HSE run on 4H-SiC in P63mc, #186, V_C–N_C center, most stable geometry for each charge state (remark: not checked against measurements) finished: E(-/0) - E_VBM = 2.15 eV, dε(0/-1)/dP, referenced to the VBM = 6 meV/GPa, shift per unit pressure of the (0/-1) trap depth measured from the conduction band edge, EC − ET = -4 meV/GPa
HSE run on O_i defect in amorphous Ga-Zn oxide, cation ratio Ga:Zn = 1:5, site where the 0 charge state forms a peroxide anion, each O coordinated to two Zn, at 1.93 and 2.08 Å for one O and 1.94 and 1.98 Å for the other (remark: a learned potential made the glass; not checked against measurements, and a related check on crystals missed; one site in one model; includes a lasting rearrangement of the glass) finished: E(2-/0) - E_VBM = 1.32 eV
DD-RSH-CAM run on wurtzite AlN in P63mc, interstitial W (remark: a lower state may be missing; the guest may have taken a host atom's site; spin-orbit coupling matters here, and is left out; less sure for a partly filled d or f shell; a charge may not be stable; an unsure finite-size correction; this method missed its lab check) finished: E(5+/6+) - E_VBM = 0.16 eV, E_CBM - E(5+/6+) = 6.24 eV
DD-RSH-CAM run on monoclinic As2Se3, Mo_i defect (remark: a lower state may be missing; less sure for a partly filled d or f shell; this method missed its lab check) finished: E(2+/3+) - E_VBM = 0.80 eV, E_CBM - E(2+/3+) = 1.39 eV, E(0/2+) - E_VBM = 0.99 eV, E_CBM - E(0/2+) = 1.20 eV
dielectric-dependent range-separated hybrid r²SCAN run on aluminum adatom on free-standing single-layer 1T-HfS2 (remark: a shallow level, mostly set by the cell's size; depends on the cell's size; such values missed their lab check) finished: E(0/+) - E_VBM = 2.36 eV, E_CBM - E(0/+) = 0.70 eV, absolute (+1/0) transition level (vacuum level = 0) = -5.14 eV
r²SCAN+rVV10+SOC run on C interstitial inside the layer of free-standing monolayer 2H-WSe2 (remark: the same atoms are lower as another defect; such values missed their lab check) finished: E(0/+) - E_VBM = -0.40 eV, E_CBM - E(0/+) = 1.81 eV, absolute (+1/0) transition level (vacuum level = 0) = -5.49 eV
DD-RSH-CAM run on orthorhombic GeSe, Sn_Se defect (remark: a charge may not be stable) finished: E(-/0) - E_VBM = 0.81 eV, E_CBM - E(-/0) = 0.49 eV, E(2-/-) - E_VBM = 0.82 eV, E_CBM - E(2-/-) = 0.48 eV
HSE run on monoclinic HfO2 in P21/c, #14, C_i defect, M_tot = 0 μ_B at q = 0, M_tot = 1 μ_B at q = -1, metastable state at q = -1 (remark: one charge is never the lowest (negative U)) finished: E(-/0) - E_VBM = 4.43 eV, E_CBM - E(-/0) = 1.29 eV